According to mBJ, a C-on-N substitution (C_N) (site 1 of 8) in ordered Si2.5Ge0.5N4 [Pm] (substituted fraction x = 1/16) has a net magnetic moment of the simulation cell (spin only) of 1 Bohr magnetons and a highest spin magnetic moment among all atomic sites of 0.421 Bohr magnetons.

According to DFT (PBE), the (001) surface of Fe2NiO3 [I4/mmm] (13.0 Å thick) has an E_vac − EF of 3.93 eV.

According to WC, the (110) surface of chalcopyrite zinc tin arsenide [I-42d] (6.2 Å thick) has an ionization potential (IP) of 4.93 eV.

According to MACE-MPA-0 (machine-learned potential), Ge2IrPd2PtSi2 [Pm] has a volume of 15.6 Å³/atom.

According to HSEsol, Mg2SnGeO6 [R3] (remark: doubtful: it includes the strain energy of another functional's geometry) has a mixing energy relative to MgGeO3 and MgSnO3 in the R32 structure of -0.859 meV atom⁻¹.

According to PET-OMat-S (machine-learned potential), Nb5CN4 [I4/m] has a formation energy from the elements of -0.88 eV atom⁻¹.

According to PET-OMat-S (machine-learned potential), Al2In3N6Sc [P2/m] has a θD^el of 595.2 K.

At the vdW-DF-cx level, a B-on-N substitution (B_N) (next to 3 Hf and 3 Ti) in CHf2N4Ti3 [R-3m] (25% B-doped) shows a DOS near EF (about ±0.4 eV) of 0.359 states/eV per atom.

According to DFT-LDA, AuBe5-type Ni5Zr [F-43m] has a highest spin magnetic moment among all atomic sites of 0.236 Bohr magnetons.

According to SevenNet-0+D3(BJ) (machine-learned potential), Sb2Te3 [Pnma] has a formation energy from the elements of -0.10 eV atom⁻¹. Experimentally, Sb2Te3 (rhombohedral, R-3m) has a formation enthalpy of -56.5 kJ/mol (298 K).

At the DFT (PBEsol) level, a Cl-on-Br substitution (Cl_Br) in a sheet of BrLiO4 (substituted fraction x = 1/4) (remark: doubtful) shows a substitution energy E_sub of -1.54 eV.

According to DFT-LDA, the (110) surface of Cr2In [I4/mmm] (8.5 Å thick) has a DOS near EF (about ±0.2 eV) of 0.753 states/eV per atom.

At the DFT (PBEsol) level, the (100) surface of matlockite-type BaFI (11.5 Å thick) shows an ionization potential (IP) of 5.15 eV.

At the revPBE+D3(BJ) level, the (100) surface of GaAl4P5 [I-4m2] (7.8 Å film) (remark: doubtful: it includes the strain energy of another functional's geometry) shows a surface energy of 1.24 J m⁻².

At the TPSS level, a neutral C interstitial in hcp Pd [P63/mmc] (36-atom cell, from the pure elements) (remark: doubtful: it includes the strain energy of another functional's geometry) shows an E_f of 0.68 eV.

According to DFT (PBEsol), covellite copper monosulfide has a computed VBM–CBM gap of 0.00 eV.